Calculated properties

* CaSO2 [Aea2]: HSE06 hybrid DFT (remark: doubtful: the cell and its end members may not have kept one structure) E_mix (ref. CaO3 and CaS3, both Aea2) -572.2 meV per atom
* ordered Cd0.25Zn0.75Se0.25Te0.75 [Amm2], (010) biaxial strain, ε = +1%: DFT (PBEsol) computed electronic band gap 0.7 eV
* CsVS2 [C2/c]: vdW-DF-cx (remark: doubtful: it includes the strain energy of another functional's geometry) enthalpy of formation -1.2 eV per atom
* NbVInC [P-3m1]: r2SCAN+D3(BJ) average volume per atom 14 Å^3/atom